* orthorhombic ordered HfS₀.₅Se₁.₅ (No. 31), ultrathin sheet, 1 layer: rVV10 hole effective mass (harmonic mean over directions) 0.192 m_e
* orthorhombic Cd₃PbSe₂Te₂ (No. 25): WC (remark: doubtful) hole effective mass (harmonic mean over directions) 1.218 m_e
* Al2S2Te (I41md): PBEsol hole effective mass (harmonic mean over directions) 1.722 m_e, Hill shear modulus 20.12 GPa, Young's modulus (Voigt–Reuss–Hill average) 48.67 GPa, single-crystal elastic constant C11 60.48 GPa, single-crystal elastic constant C12 9.21 GPa, single-crystal elastic constant C13 14.97 GPa
* Rb2TeO2F4 (C2/m): HISS (remark: doubtful) hole effective mass (harmonic mean over directions) 5.167 m_e
* triclinic ordered Ge₀.₅Sn₀.₂₅Si₀.₂₅O₂ (No. 2): WC hole effective mass (harmonic mean over directions) 1.344 m_e
* orthorhombic ordered Cd₀.₂₅Zn₀.₇₅Te (No. 25): mTASK hole effective mass (harmonic mean over directions) 0.261 m_e
* orthorhombic Ca₂O₄Pt (No. 55): HISS+SOC (remark: doubtful) hole effective mass (harmonic mean over directions) 1.834 m_e
* triclinic Hg₂MgSSe₂ (No. 1): HSE06 hole effective mass (harmonic mean over directions) 0.250 m_e, mixing energy relative to MgHg₂S₃ and MgHg₂Se₃ in the Cm structure 0.538 meV per atom
* trigonal Be₃Cd₂Se₃Te₃Zn (No. 157): TASK hole effective mass (harmonic mean over directions) 0.400 m_e
* tetragonal HgSSe₂Zn₂ (No. 119): LDA (remark: doubtful: the gap is so narrow that the bands may be inverted) hole effective mass (harmonic mean over directions) 0.073 m_e
* monoclinic ordered AlAs₀.₂₅P₀.₂₅Sb₀.₅ (No. 5): r2SCAN hole effective mass (harmonic mean over directions) 0.299 m_e, mixing energy relative to Al₂AsSb and Al₂PSb in the I4̄2d structure 1.033 meV per atom
* monoclinic BrCl₄InK₄ (No. 8): PBEsol hole effective mass (harmonic mean over directions) 0.894 m_e, mixing energy relative to K₄InBr₅ and K₄InCl₅ in the I4/m structure 3.745 meV per atom
* cubic F₃Pb (No. 225): HSEsol hole effective mass (harmonic mean over directions) 0.794 m_e
* La3GaAl4O12 (Cm): rMS-RPBEl (remark: doubtful) hole effective mass (harmonic mean over directions) 1.569 m_e
* Mg4Se2IBr3 (Cm): r2SCAN+D3(BJ) hole effective mass (harmonic mean over directions) 0.642 m_e, Hill shear modulus 15.53 GPa, Young's modulus (Voigt–Reuss–Hill average) 38.98 GPa, mixing energy relative to Mg₂SeI₂ and Mg₂SeBr₂ in the P3̄m1 structure 3.045 meV per atom, νH 0.255
* monoclinic CdGeK₂SSe₃ (No. 8): PBEsol hole effective mass (harmonic mean over directions) 0.870 m_e, mixing energy relative to K₂CdGeSe₄ and K₂CdGeS₄ in the I4̄2m structure 3.054 meV per atom
* tetragonal Mg₂Se₄SnZn (No. 121): PBEsol hole effective mass (harmonic mean over directions) 0.665 m_e, single-crystal elastic constant C11 63.31 GPa, single-crystal elastic constant C12 43.68 GPa, single-crystal elastic constant C13 42.26 GPa, single-crystal elastic constant C33 43.59 GPa, single-crystal elastic constant C44 3.01 GPa
* KLi2ScSb2 (C2/m): PBEsol (remark: doubtful: the gap is so narrow that the bands may be inverted) hole effective mass (harmonic mean over directions) 0.310 m_e
* orthorhombic ordered CsMg₀.₅Zn₀.₅TlF₄ (No. 38): GAM hole effective mass (harmonic mean over directions) 1.568 m_e, mixing energy relative to CsMgTlF₄ and CsZnTlF₄ in the I4mm structure 0.232 meV per atom
* Cu3Al3SiSe8 (P-4): r2SCAN hole effective mass (harmonic mean over directions) 0.666 m_e
* tetragonal BaMgO₂ (No. 129): HSE06 (remark: doubtful) hole effective mass (harmonic mean over directions) 1.375 m_e
* monoclinic ordered Ba₁.₅Ca₀.₅PdO₃ (No. 5): revTPSS (remark: doubtful) hole effective mass (harmonic mean over directions) 2.060 m_e
* RbK5As2 (P3m1): HSE06 (remark: doubtful) hole effective mass (harmonic mean over directions) 1.775 m_e
* TlGeSbBr6 (P312): r2SCAN+SOC hole effective mass (harmonic mean over directions) 0.641 m_e
* rhombohedral Cs₂HgK₂Sb₂ (No. 166): r2SCAN+SOC (remark: doubtful) hole effective mass (harmonic mean over directions) 1.405 m_e
* rhombohedral S₂Sb₂Te (No. 166): rMS-RPBEl hole effective mass (harmonic mean over directions) 0.617 m_e
* orthorhombic O₄STe (No. 46): r2SCAN (remark: doubtful: two programs disagree under PBEsol) hole effective mass (harmonic mean over directions) 3.793 m_e
* monoclinic As₂CaLi₄ (No. 12): r2SCAN hole effective mass (harmonic mean over directions) 0.366 m_e
* triclinic I₂PdSe₆ (No. 2), ultrathin sheet, 1 layer: r2SCAN+D3(BJ) hole effective mass (harmonic mean over directions) 1.036 m_e
* rhombohedral ordered GeHf₀.₅Ti₀.₅O₃ (No. 160): TM hole effective mass (harmonic mean over directions) 1.586 m_e
* orthorhombic ordered RbAuSe₀.₅Te₀.₅ (No. 38): r2SCAN hole effective mass (harmonic mean over directions) 0.752 m_e
* Cs3KSc4Te8 (Imm2): r2SCAN hole effective mass (harmonic mean over directions) 0.378 m_e, mixing energy relative to CsScTe₂ and KScTe₂ in the P63/mmc structure 6.122 meV per atom